First-principles data

RhNiP (P4/nmm), Cu substituting for Ni, 1 in 8 / LDA (remark: doubtful) / mean density of states in a window of roughly ±0.4 eV centred on EF 0.245 states/eV per atom